Simulation summary

r²SCAN+rVV10 gives the band of the O-H stretch of hydrogen-bonded OH bonded to Si (the higher in wavenumber of 2 such; 2 modes per cell) at the reacting site before the step O-H* + HfCl4 → O-HfCl3* + HCl on α-quartz SiO₂(0001) with 9.7 geminal silanols per nm² (cell area 1.4 nm²) (remark: not checked against measurements) a surface-normal component of the infrared intensity per cell of 0.0 km/mol. DFT-PBEsol gives a supported Fe_6 cluster on bare GaN(10-10) (putative global minimum, unreacted with the surface) (remark: the same calculation in r2SCAN+rVV10 missed its lab check; the intact adatom is only metastable; a larger cell may hold a lower, longer shape; the flat form isn't level) a −E_form per atom of the adsorbed cluster, relative to isolated adatoms (positive = stable) of 1.31 eV and an energy to remove one atom from the cluster as an isolated adatom of 1.41 eV.